DFT results

compound & space group & system & functional & result \\
\hline
Pt2Cu3 & R-3m & - & r2SCAN & width of the photon-energy range with indefinite permittivity 0.00 eV; C*$_{ab}$ 8; lightness index L* 86; a* (+ red, − green) 1; b* color value (+ yellow, − blue) 8; smallest eigenvalue of the plasma frequency tensor 5.33 eV \\
YSc(BO$_3$)$_2$ & #148 & gap: HSE06 & the Bethe-Salpeter equation (on r²SCAN's bands) & S$_1$ exciton binding energy (BSE) 1.242 eV; splitting between the lowest singlet and the lowest bright exciton 0.000 meV; offset above S$_1$ of the lowest singlet exciton that is not optically dark 0.000 meV; total oscillator strength per unit volume of the lowest-energy bright exciton 0.39 per nm³; lowest bright exciton oscillator strength for optimally polarised light 1.2 per nm³; exciton singlet–triplet splitting 84.3 meV \\
Ba$_2$AuBi & #225 & - & evGW0 from r²SCAN & evGW0 direct band gap 1.42 eV \\
L11 PdAg & - & - & Meep, on r²SCAN & wire-grid polarization extinction ratio (PER) at 365 nm 21.8 dB; wire grid polariser transmission at 365 nm 65 % \\
Hf$_2$TaMn$_3$ & #164 & - & r2SCAN & net magnetic moment μ 0.23 μ_B/atom \\
Sn$_2$MoO$_6$ & #136 & - & HSEsol & formation energy per atom -1.80 eV atom⁻¹ \\
Ba$_2$Rh$_2$Sn & #71 & (001) face & r²SCAN+rVV10 & E$_{vac}$ − E$_F$ 1.83 eV \\
FeIr$_7$ & #225 & - & Meep, on r²SCAN & dense-line contrast of the mask 92.7 %; best focus (BF) difference between two pitches on the photomask 13.2 nm \\